First-principles data

HSE06-D3(BJ)//r2SCAN+rVV10 gives the reaction [C4H12NSi]* + Mo(PhEt)2 → [C4H12NSi]Mo(PhEt)* + PhEt (Mo(PhEt)2 = bis(ethylbenzene)molybdenum) at a full inhibitor layer of bis(dimethylamino)dimethylsilane (bound by SiMe2(NMe2)2 + H* → SiC4H12N* + C2H7N; 2.1 per nm²) on amorphous SiO2 surface with an OH density of 4.1 nm⁻² (1.45 nm² cell) (remark: not checked against measurements; from a constrained structure, not a true saddle; one patch of a glass that a learned potential made; the slab has a lower form) an apparent barrier (transition state vs. separated reactants) of 1.28 eV and an activation barrier relative to the adsorbed state of 2.04 eV. r2SCAN+rVV10 gives the reaction Ta-O + NH3 → Ta-NH2 + H-O of one molecule with one Ta-O bond in amorphous Ta2O5 (mean over 3 typical bonds) (remark: barely checked against measurements; a learned potential made the glass; probably about 0.2 eV too low, to judge by coupled cluster on molecules; the search is unsure in glasses with a metal; at some sites the attacked bond doesn't fully break; at some sites a higher saddle may lie on the way) an ETS (vs. free gas + empty glass) of 1.67 eV.